DFT results

| compound | system | method | shortest centre–ligand Fe–O bond distance [Å] | longest Fe–O distance from the central atom to a ligand [Å] | O-Fe-O bond angle (min.) [deg] | widest O–Fe–O angle [deg] |
|---|---|---|---|---|---|---|
| gaseous FeO(OH)2 | name: dihydroxooxoiron | ωB97X-D3(BJ) | 1.586 | 1.758 | 109 | 143 |